First-principles data

crystal; system; functional; remark; result
baddeleyite (ZrO2); C at the O position next to Y at the Zr position (C_O–Y_Zr), charge +2, spin 1/2, on the O site with 3 Zr at a mean 2.09 Å, about C1 symmetry, nucleus: Zr with 6 O at 2.04 to 2.32 Å and 1 C at 2.54 Å, 2.54 Å from the atom with the most spin; r²SCAN on HSE06 geometries; -; integrated spin magnetization in the atom's Voronoi volume 0.060 electrons
reaction H2* → 2 H* on Al-terminated γ-TiAl(110) precovered with 7.3 I per nm²; supercell area of 1.37 nm²; r²SCAN+rVV10//rev-vdW-DF2; "not checked against measurements; the surface itself rearranges; the layer rearranges into a lower form than its reference; an adsorbed state may be short-lived; the search may have missed a lower arrangement of the layer; may include a further rebuilding of the surface; the slab's lower magnetic state isn't used"; ΔE of reaction with adsorbates at infinite separation -2.15 eV
HfO2-on-SiO2 dielectric stack on the (001) surface of silicon; "Si atom (bonded to 3 O at 1.61 to 1.70 Å and 1 Si at 2.38 Å; 1.1 Å from the defect's centre; 1.2 Å into the amorphous SiO2 from the SiO2/HfO2 interface nearest the channel's upper face) at an O vacancy (charge 0; 1.6 Å into the amorphous SiO2 from the SiO2/HfO2 interface nearest the channel's upper face) in a stack"; PBEsol ΔSCF on HSE06 geometries; "atoms' shifts narrowly missed their lab check; one small model of the interface; a final state kept from drawing electrons into an empty level; the frozen core made Si's shifts 12% too large in test molecules; includes this model's interface dipole"; "Si 2p core-level shift relative to the mean binding energy inside defect-free Si 3.03 eV; initial-state contribution to the Si 2p core-level shift relative to the mean line position inside the defect-free Si 1.43 eV; ΔBE(Si 2p), final-state term, w.r.t. mean line inside defect-free Si 1.60 eV"
gaseous AsO; name: arsenic monoxide; binary-encounter-Bethe (BEB) theory on Hartree-Fock orbitals with an ωB97M-V threshold; this method missed its lab check; maximum of the total ionization cross section σ_ion(E) for electron collisions 4.80 Å²